compound & symmetry & system & functional & remark & total energy with respect to the P3-ordered phase [meV atom⁻¹] \\
\hline
GeSi3O8 & P321 & P321 order with 12% unlike pairs & WC & doubtful: it includes the strain energy of another functional's geometry & -4.373 \\